| Compound | Symmetry | Case | Functional | Remark | Result |
|---|---|---|---|---|---|
| ordered Mg$_{0.25}$Zn$_{0.75}$Se | Cm, monoclinic | - | HSE06 | - | calculated band-gap energy 2.6 eV |
| Cd$_{3}$MnS$_{3}$Se | Amm2, orthorhombic | ε$_{biax}$ = +1% in the (001) plane | PBEsol | - | mean atomic volume 25 Å³/atom |
| Ca$_{2}$AuO$_{2}$Cl | R-3m, rhombohedral | ε$_{biax}$ = -1% in the (0001) plane | PBEsol | - | calculated band-gap energy 2.9 eV |
| Ni$_{6}$Mn$_{5}$Fe | C2/m, monoclinic | - | BEEF-vdW | doubtful | magnetization M 0.9 Bohr magnetons per atom |